crystal  case  theory  remark  result
amorphous form of InGaZnO$_4$  O atom (bonded to 3 In and 1 Zn; 3.48 Å from the defect) at interstitial H (charge -1; as a hydroxyl; nearest metals Zn at 2.3 Å, Ga at 2.3 Å, In at 2.6 Å, Ga at 2.7 Å and Ga at 3.2 Å)  HSE06 on r2SCAN geometries  such values missed their lab check; a learned potential made the glass; it may ionize in a larger cell; metals trap two of the electrons, and in HSE06 such forms are almost never as stable as charge +1; includes a lasting rearrangement of the glass; the sign means little, as η is near 1  oxygen-17 quadrupolar coupling C_Q -2.81 MHz
diamond-cubic germanium  V$_{Ge}$, net spin 1 μB at charge -1 and 2 μB at charge -2, in a metastable form at charge -1  DD-r2SCAN  the spin is unsure; depends on the cell's size; such values missed their lab check  vertical emission energy for radiative capture of an electron by the defect in charge state -1 0.33 eV; vertical electron photoionization energy of the defect in charge state -2 0.39 eV; vertical emission energy for radiative capture of a hole by the defect in charge state -2 0.31 eV; vertical photoionization energy for hole emission from charge state -1 0.38 eV
cesium-I  r2SCAN structure  HSE06  -  ballistic conductance per unit area across the (001) plane 0.241 ×10¹⁵ S/m²; ballistic conductance per unit area across the (110) plane 0.236 ×10¹⁵ S/m²; ballistic conductance per unit area across the (111) plane 0.243 ×10¹⁵ S/m²
interstitial Cl in amorphous In-Ga-Zn oxide (In:Ga:Zn = 10:1:1)  at a site where it rests at charge -1 as a chloride ion, with Cl bonded to In at 2.68 Å, In at 2.75 Å, In at 2.82 Å, Fermi level at the conduction band minimum, against ½Cl2  HISS  a learned potential made the glass; not checked against measurements; one site in one model  E$_{form}$, charge state -1 -0.88 eV